Computed values

| crystal | system | method | remark | result |
|---|---|---|---|---|
| the reaction Rh(cyclo[CCH2CH2CHCHCH2CH2CH])(acac)* → Rh(acac)* + cyclo[CCH2CH2CHCHCH2CH2CH]* on Rh(100) | acac: acetylacetonate | rev-vdW-DF2 | this method puts whole depositions too far uphill | energy change of the surface reaction, each species adsorbed on its own 0.29 eV |
| reaction Hf(CH3O)(MeCp)2(NH2)* → Hf(MeCp)2(NH2)* + CH3O* on Hf/N-terminated HfN(100) | - | rev-vdW-DF2 | this method puts whole depositions too far uphill | energy change of the surface reaction, each species adsorbed on its own 0.40 eV |
| *Mo(NH)(PF3)2 → *Mo(NH)(PF3) + *PF3 on β-Mo2N(001) (Mo/N-terminated) | - | RPBE//rev-vdW-DF2 | this method puts whole depositions too far uphill | energy change of the surface reaction, each species adsorbed on its own 0.31 eV |
| otherwise bare GaN(10-10) | reaction SiH4(g) + NH2* → NH(SiH3)* + H2(g) (exchange with a surface group; the molecule's Si atom gives one of its own H atoms to the leaving group, and takes the surface's) at a surface Ga atom, a neighbouring N bears H, 1.32 nm² cell | RPBE//r²SCAN+rVV10 | not checked against measurements; other bonds change too; the reference surface relaxed to a lower form; the surface rearranged as it relaxed | energy change on going from the separated reactants to the separated products -0.73 eV; energy of the adsorbed products relative to the separated reactants, before desorption -0.70 eV; energy needed to release the adsorbed product into the gas phase -0.04 eV |
| diamond(111):H at one monolayer, one H bonded to each outermost C atom | etch step F2(g) → 2 F (near the surface, with no covalent bond to it), with none of the surface's bonds parted, where those two aren't free atoms, but lie 2.0 Å apart as the molecule's anion (the first reaction of F2 near the C-C back bond of (*C)3CH), 0.88 nm² cell | HSE06-D3(BJ)//r²SCAN+rVV10 | not checked against measurements; a state is metallic, and so sensitive to the k-mesh; its electronic state is in doubt; the gas has taken charge in one state, which semilocal DFT tends to put too low | energy of the product state with respect to the non-interacting reactants -0.41 eV |
| bond scission of adsorbed CH3C(CH3)O that gives CH3C(CH2)O* and H* on tungsten (110) | - | rev-vdW-DF2 | not checked against measurements | energy change of the surface reaction, each species adsorbed on its own -0.73 eV |
| splitting of surface-bound SiH2I2 into adsorbed SiH2I and one iodine adatom on the silicon-terminated (112) face of tetragonal MoSi2 precovered with 8.1 chlorine atoms per square nanometer | 1.24 nm² cell | r²SCAN+rVV10//rev-vdW-DF2 | not checked against measurements; the surface itself rearranges; the layer rearranges into a higher form than its reference, and a lower one may exist; the layer rearranges into a lower form than its reference; the layer has a lower arrangement that the search missed; may include a further rebuilding of the surface | energy change of the surface reaction, each species adsorbed on its own 1.19 eV |
| cyclo[CCHCHCHCH]* → cyclo[CCCHCHCH]* + H* on the Sc/Si-terminated ScSi(010) surface (axes c < a < b) | - | optB88-vdW//rev-vdW-DF2 | not checked against measurements | energy change of the surface reaction, each species adsorbed on its own 0.15 eV |
| dissociation of Ru(cyclo[CCHCHCHCH])* into Ru* and cyclo[CCHCHCHCH]* on the Al/Ru-terminated RuAl(110) surface | - | RPBE//rev-vdW-DF2 | this method puts whole depositions too far uphill; an adsorbate's ring lies on the surface, and has nearly left its metal | energy change of the surface reaction, each species adsorbed on its own 0.88 eV |
| the reaction CH2CH(CH2)O* → CH2CHCH2* + O* on Pt(111) | - | RPBE//rev-vdW-DF2 | not checked against measurements | energy change of the surface reaction, each species adsorbed on its own -0.14 eV |
| otherwise bare GaSb(110) | reaction H* + H* → H2(g) (recombinative desorption) at two bonded surface atoms (Ga-H and Sb-H), 1.58 nm² cell | HSE06-D3(BJ)//r²SCAN+rVV10 | not checked against measurements | reaction energy including product desorption 0.04 eV; reaction energy to the adsorbed products, before desorption -0.07 eV; energy needed to release the adsorbed product into the gas phase 0.11 eV |
| IrO(acac)(ad) → Ir(acac)(ad) + O(ad) on iridium (100) | acac: acetylacetonate | r²SCAN+rVV10//rev-vdW-DF2 | this method puts whole depositions too far uphill | energy change of the surface reaction, each species adsorbed on its own -0.27 eV |